When Al2TeSe in #123 is calculated with DFT-LDA, the average volume per atom is 20.7 Å^3/atom.
We ran PET-OMAD-S (machine-learned potential) on γ-Nb4N3 in #139 (ε_biax = -1.6% in the (001) plane) and found that its energy difference ΔE with respect to the unstrained lattice is 11.97 meV atom⁻¹ and its average in-plane stress (tensile positive) is -10.71 GPa.